compound, symmetry, system, functional, remark, result
(100)-oriented Sr2CoTcO6 surface, I4/m, slab thickness = 10.9 Å, MACE-MPA-0 (machine-learned potential), not the ground state, surface formation energy 0.79 J/m^2
RuO2, Pa-3, "Ru-site vanadium, on 1 of 8 sublattice sites", r2SCAN, -, substitution energy E_sub -3.42 eV
Sr2ZrAlO6, Fm-3m, "neutral Zr antisite on the Sr site (ZrSr), 30-atom cell, μ_i = μ_i(pure element)", PBEsol, -, formation energy E_f -3.63 eV
BaAlP2O8, P-3m1, "neutral missing O atom (VO) (4-fold site), 36-atom cell, μ_i = μ_i(pure element)", PBEsol, -, formation energy E_f 0.56 eV
(11-20)-oriented ULa2O6 surface, P-3m1, slab thickness = 7.8 Å, HISS+SOC, doubtful: it includes the strain energy of another functional's geometry, surface formation energy 1.00 J/m^2
WRhPt, I4mm, "(110) surface, 11.7 Å film", r2SCAN, -, WF 4.89 eV
(10-10)-oriented ordered LaPd2In0.5Al0.5 surface, P-3m1, slab thickness = 3.9 Å, WC, -, density of states within about 0.2 eV of the Fermi energy 0.778 states/eV per atom
CuAl4, I4/mmm, "Al-site Ge (GeAl) (next to 12 Al), on 1 of 20 sublattice sites", r2SCAN, -, density of states within about 0.4 eV of the Fermi energy 0.310 states/eV per atom
Ta6GaSb, Pm-3, "Ta-site Mo (MoTa), on 1 of 24 sublattice sites", r2SCAN, -, substitution energy E_sub -0.18 eV
(100)-oriented CuBiSF2 surface, Cmcm, slab thickness = 7.7 Å, HSEsol, doubtful: it includes the strain energy of another functional's geometry, surface formation energy 0.24 J/m^2
L12 FePd3, -, "Fe-site Ni (NiFe), on 1 of 8 sublattice sites", PBEsol+DMFT, -, maximum long-time d-shell magnetic moment in the paramagnetic phase 2.989 Bohr magnetons; largest equal-time local magnetic moment of any d shell 3.098 Bohr magnetons
ScV2AlO6, R3, -, r2SCAN, -, a-axis length 5.041 angstrom; unit-cell parameter c 13.68 angstrom
TaNb5P6, C2, -, HSE06, -, calculated E_gap (HOMO-LUMO) 0.044 eV
Pd3CuO6, R3, "neutral Cu antisite on the Pd site (CuPd) (site 1 of 3), cell size N_atoms = 40", BEEF-vdW, -, density of states within about 0.4 eV of the Fermi energy 0.566 states/eV per atom
Hf3Ti3Ge2Si, P-62m, -, PBEsol, -, atomic volume 17.1 Å³/atom
TaNb2W3, P4/mmm, -, HSE03, -, density of states within about 0.2 eV of the Fermi energy 0.653 states/eV per atom
Rh2Ga5, P-1, "neutral missing Ga atom (VGa) (12-fold site), cell size N_atoms = 28", r2SCAN, -, density of states within about 0.4 eV of the Fermi energy 0.237 states/eV per atom
WMoS3Se, Pmn21, "sheet, 2 layers", HSE06+D3, -, cleavage energy E_cl 0.38 J/m^2
Cs3CdCl5, I4/mcm, "neutral missing Cs atom (VCs) (8-fold site), 36-atom cell, μ_i = μ_i(pure element)", PBEsol, -, formation energy E_f 4.98 eV
Au4Ag, I4/m, -, r2SCAN, -, density of states within about 0.4 eV of the Fermi energy 0.259 states/eV per atom
(010)-oriented In3AsS2 surface, Immm, slab thickness = 11.1 Å, PBEsol, doubtful, density of states within about 0.2 eV of the Fermi energy 0.220 states/eV per atom
ordered Mg0.5Zn0.5Se, P-6m2, -, HSE06, -, calculated band gap 1.00 eV
TaCo6Si6, P6/mmm, -, r2SCAN, -, atomic volume 11.5 Å³/atom
CrMn2Si, P4/mmm, -, r2SCAN, -, atomic volume 10.7 Å³/atom